Calculated properties

Li4FeAs2 (lithium iron arsenide) in #71
functional: HSE06
DOS near EF (about ±0.2 eV): 0.232 states/eV per atom
spin polarisation in the vicinity of the Fermi level: -7.24 %
max. atomic spin moment ms: 3.133 Bohr magnetons

intermetallic Ru2CuAl6 in #12, under 5 GPa pressure
functional: r2SCAN
DOS near EF (about ±0.2 eV): 0.182 states/eV per atom

CuTe5 (copper telluride) in #65
functional: vdW-DF3-opt2
DOS near EF (about ±0.2 eV): 0.357 states/eV per atom

intermetallic V2CrMn in #123
functional: HISS
DOS near EF (about ±0.2 eV): 0.544 states/eV per atom
average vF: 4.734 10⁵ m/s
G_VRH: 60.13 GPa
Young's modulus E in the Hill approximation: 167.9 GPa
elastic tensor component C11: 368.5 GPa
elastic tensor component C12: 290.1 GPa